Simulation summary

crystal, symmetry, theory, result
Ti₇GeO₁₆, Pmmm, HSE06, optical permittivity ε_opt 5.75; lowest optical phonon frequency at Γ -102 cm⁻¹; highest zone-centre vibrational frequency including the LO shift 834 cm⁻¹
CaBe₃TeO₇, P6₃mc, r2SCAN, net magnetic moment μ 0.0 μ_B/atom